DFT results

Within MACE-MPA-0 (machine-learned potential), Sr2ZrSnO6 (space group Amm2, #38) is found to have a softest optical mode frequency at q = 0 (negative if unstable) of 26.75 cm^-1.
BaFeSTe (space group Pmm2, #25) was studied in PET-OMat-S (machine-learned potential) (remark: doubtful: it relaxed to a cell whose proportions differ from the given one's by over 8%), where its softest optical mode frequency at q = 0 (negative if unstable) equals -104.8 cm^-1.
tritin tetranitride (space group I-43d, #220) was studied in r2SCAN, where its softest optical mode frequency at q = 0 (negative if unstable) equals 82.86 cm^-1.
Within PET-OMat-S (machine-learned potential), ZrRuC (space group P-62m) is found to have a softest optical mode frequency at q = 0 (negative if unstable) of 147.4 cm^-1.
Within PBE+D3(BJ), CaCl2 (space group R-3m) (on the lattice of CdCl2) is found to have a softest optical mode frequency at q = 0 (negative if unstable) of 169.7 cm^-1, an ε∞ (isotropic average) of 2.949, a direction-averaged n(0) of 1.717 and a birefringence (ne − no) of -0.056. In the lab, unstrained CaCl2 (Pnnm) shows a refractive index of 1.52 (at 589 nm, 298 K).
Within LDA+U, ordered Ge0.5Si0.5O2 (space group Cmmm, #65) (fixed SnSiO4 cell) is found to have a softest optical mode frequency at q = 0 (negative if unstable) of 180.6 cm^-1.
Within SevenNet-0 (machine-learned potential), Ba2TiNbO6 (space group P4/mmm, #123) is found to have a softest optical mode frequency at q = 0 (negative if unstable) of -121.3 cm^-1.
Within PBE+D3(BJ), AlB5N3P3 (space group Amm2, #38) is found to have a softest optical mode frequency at q = 0 (negative if unstable) of -250.2 cm^-1.
Within rigid-ion Morse (force field), Mg3ZnO4 (space group Cmmm) (-1% biaxial strain in the (001) plane) is found to have a softest optical mode frequency at q = 0 (negative if unstable) of 173.4 cm^-1.
Within MACE-MPA-0 (machine-learned potential), Ti3WSi4 (space group Pmmm) is found to have a softest optical mode frequency at q = 0 (negative if unstable) of -35.75 cm^-1.
Within MEAM (force field), Mn2FeCo9 (space group P4/mmm) is found to have a softest optical mode frequency at q = 0 (negative if unstable) of 97.68 cm^-1.
Within MACE-MPA-0+D3(BJ) (machine-learned potential), marcasite-type RuP2 (space group Pnnm) (+2% uniaxial strain along [100]) is found to have a softest optical mode frequency at q = 0 (negative if unstable) of 147.7 cm^-1.
Within PBEsol, CdBe3SeTe3 (space group Pmm2, #25) is found to have a softest optical mode frequency at q = 0 (negative if unstable) of 52.20 cm^-1.
Within AM05, rutile (titanium(IV) oxide) (+1% biaxial strain parallel to (001), zero out-of-plane strain) is found to have a softest optical mode frequency at q = 0 (negative if unstable) of -115.8 cm^-1.
ordered YSc2.5Ga0.5N4 (space group P4/mmm, #123) (+2% biaxial strain parallel to (001), zero out-of-plane strain) was studied in SevenNet-l3i5 (machine-learned potential), where its softest optical mode frequency at q = 0 (negative if unstable) equals -138.4 cm^-1.
BaSc2ZrS4 (space group C2/m, #12) was studied in MACE-MPA-0 (machine-learned potential), where its softest optical mode frequency at q = 0 (negative if unstable) equals 53.27 cm^-1.
A sheet of SnS was studied in LDA, where its softest optical mode frequency at q = 0 (negative if unstable) equals 42.25 cm^-1.
CsCl-type MgPd (space group Pm-3m, #221) (+1% uniaxial strain parallel to [001]) was studied in PET-MAD-S 1.6 (machine-learned potential), where its softest optical mode frequency at q = 0 (negative if unstable) equals 239.1 cm^-1.
Within modified Tersoff (force field), lonsdaleite elemental silicon (biaxially strained by -1.5% in the (0001) plane) is found to have a softest optical mode frequency at q = 0 (negative if unstable) of 188.1 cm^-1.
Within rev-vdW-DF2, RbSn2AsBr2 (space group P-6m2, #187) is found to have a softest optical mode frequency at q = 0 (negative if unstable) of 40.24 cm^-1.
ordered MgS0.5Se0.5 (space group P3m1, #156) was studied in PBE, where its softest optical mode frequency at q = 0 (negative if unstable) equals 73.31 cm^-1 and its ε∞ (isotropic average) equals 4.338.
zinc-blende indium monophosphide (space group F-43m, #216) ([110]–[001] shear strain: +1.2%) was studied in PBEsol, where its softest optical mode frequency at q = 0 (negative if unstable) equals 297.6 cm^-1.
ZrTaCu2 (space group Pmma, #51) was studied in PET-OMat-S (machine-learned potential), where its softest optical mode frequency at q = 0 (negative if unstable) equals 49.09 cm^-1.
InAuSb2 (space group P3m1, #156) was studied in revPBE, where its softest optical mode frequency at q = 0 (negative if unstable) equals 24.68 cm^-1.